Computed values

With r2SCAN+rVV10, we obtain for CsRbWS4 (P21/m) a magnitude of the Rb quadrupole coupling constant of 9.09 MHz, a maximum rubidium nuclear quadrupole resonance (NQR) frequency of 5.19 MHz, an electric field gradient (EFG) V_zz at tungsten nuclei of -2.46 ×10²¹ V/m² and an asymmetry parameter of the electric field gradient at W of 0.28. Calculations on NiRh₃In₄ (I4/mmm) with r2SCAN yield an optical reflectivity R at 450 nm of 42 %, an optical reflectivity R at 550 nm of 46 %, an optical reflectivity R at 633 nm of 50 % and an optical reflectivity R at 650 nm of 51 %. With r2SCAN+U, we obtain for KMo(SO₄)₂ (P3̄) a magnitude of the Mo quadrupole coupling constant of 1.52 MHz, a maximum molybdenum nuclear quadrupole resonance (NQR) frequency of 0.455 MHz, an electric field gradient (EFG) V_zz at sulfur nuclei of -3.44 ×10²¹ V/m², an asymmetry parameter of the electric field gradient at S of 0.00, a magnitude of the S quadrupole coupling constant of 5.78 MHz and a maximum sulfur nuclear quadrupole resonance (NQR) frequency of 2.89 MHz. With r2SCAN+U, we obtain for fenaksite (KNaFeSi₄O₁₀) an electric field gradient (EFG) V_zz at potassium nuclei of 2.36 ×10²¹ V/m², an asymmetry parameter of the electric field gradient at K of 0.35, a magnitude of the K quadrupole coupling constant of 3.44 MHz, a maximum potassium nuclear quadrupole resonance (NQR) frequency of 1.76 MHz, an electric field gradient (EFG) V_zz at sodium nuclei of -1.55 ×10²¹ V/m² and an asymmetry parameter of the electric field gradient at Na of 0.91. Calculations on Sr8Ag3Au2 (Cmmm) with r2SCAN yield a first-neighbor distance r(Sr–Au) of 3.31 Å and a first-neighbor distance r(Sr–Ag) of 3.33 Å. Calculations on Mn₃Co₂RhAs₃ (Amm2) with r2SCAN yield a relative change in magnetic moment per unit volumetric strain, (dM/M)/(dV/V) of 1.40 and a bulk modulus B of 116 GPa. With r2SCAN, we obtain for HfGa₂ (Cmmm) an ε′(633 nm) of 5.6 and an absorptive part ε_2 of the complex permittivity for 633 nm light of 27. Calculations on Rb₂BaU₂S₇ (I4/mmm) with r2SCAN+rVV10 yield a total magnetic moment per atom of 0.0 Bohr magnetons per atom. Calculations on Ti₆WCo₅ (Cmmm) with r2SCAN yield a magnitude of the Ti spin magnetic moment with spin-orbit coupling of 0.34 Bohr magnetons, a magnitude of the Co spin magnetic moment with spin-orbit coupling of 1.30 Bohr magnetons and a total spin moment (SOC included) of 2.87 μB per formula unit. Calculations on Ho3Co2Ge4 (C2/m) with r2SCAN (remark: 4f moments left out) yield a relative change in magnetic moment per unit volumetric strain, (dM/M)/(dV/V) of 2.07 and a bulk modulus B of 101 GPa. With r2SCAN+U shifted to the HSE06 gap, we obtain for Fe₂Ti₃W(PO₄)₆ (P1) a refractive index extrapolated to infinite wavelength of 1.95, a high-frequency dielectric constant of 3.79, an index of refraction n for 589 nm light of 1.84, a birefringence in the long-wavelength limit of 0.232, a birefringence (λ = 589 nm) of 0.136 and a threshold energy for direct absorption of 1 per micrometer of 1.07 eV. With HSE06, we obtain for LaIn2GaBr6 (R3) a computed E_gap of 3.6 eV. With r2SCAN, we obtain for Sc₂HfAs₂ (P4/mbm) a compression modulus of 105 GPa. With r2SCAN, we obtain for Ti₃Ni₂Au₃ (P6̄2m) an atomic volume of 15 A^3/atom. With r2SCAN, we obtain for Hf₂TaFe (P4/mmm) an ω_p of 4.77 eV, a r.m.s. Fermi speed of 4.58 ×10⁵ m/s, a resistivity–mean free path product (ρλ) of 10.3 ×10⁻¹⁶ Ω m², a minimum plasma frequency of 3.57 eV, a largest principal plasma frequency of 5.26 eV and a figure of merit ρλ along the optimal transport axis of 8.60 ×10⁻¹⁶ Ω m². With r2SCAN+rVV10, we obtain for Rb₃Ag₂MgBr₉ (P3̄m1) an electric field gradient (EFG) V_zz at silver nuclei of -0.42 ×10²¹ V/m², an asymmetry parameter of the electric field gradient at Ag of 0.00, an electric field gradient (EFG) V_zz at magnesium nuclei of -0.09 ×10²¹ V/m², an asymmetry parameter of the electric field gradient at Mg of 0.00, a magnitude of the Mg quadrupole coupling constant of 0.409 MHz and a maximum magnesium nuclear quadrupole resonance (NQR) frequency of 0.123 MHz. Calculations on CuAl (I4₁/amd) with r2SCAN yield a ρ × λ (worst axis) of 9.15 ×10⁻¹⁶ Ω m². With r2SCAN, we obtain for NaAmO₂ (I4₁/amd) an Im ε_inter at ħω = 3 eV of 0.65 and an Im ε_inter at ħω = 5 eV of 1.5. Calculations on Li2HfTiRh2Sn2 (P-4m2) with r2SCAN+SOC yield a r2SCAN+SOC band gap of 1.26 eV. With r2SCAN+rVV10, we obtain for HgInSeCl (P3m1) a computed E_gap of 1.1 eV. Calculations on ZrFe₄B (P6/mmm) with r2SCAN yield an optical reflectivity R at 450 nm of 54 %, an optical reflectivity R at 550 nm of 57 %, an optical reflectivity R at 633 nm of 59 % and an optical reflectivity R at 650 nm of 58 %. Calculations on Sr₂CaRhO₆ (P2₁/c) with HSE06 yield a computed direct gap E_g^dir of 1.42 eV. Calculations on Nd₃Si₂S₈Br (C2/c) with r2SCAN yield an E_f of -1.7 eV atom⁻¹. Calculations on CaCuZn (Pmma) with r2SCAN yield a magnitude of the Cu quadrupole coupling constant of 21.3 MHz, a maximum copper nuclear quadrupole resonance (NQR) frequency of 10.7 MHz, an electric field gradient (EFG) V_zz at zinc nuclei of 5.66 ×10²¹ V/m², an asymmetry parameter of the electric field gradient at Zn of 0.17, a magnitude of the Zn quadrupole coupling constant of 16.7 MHz and a maximum zinc nuclear quadrupole resonance (NQR) frequency of 4.98 MHz.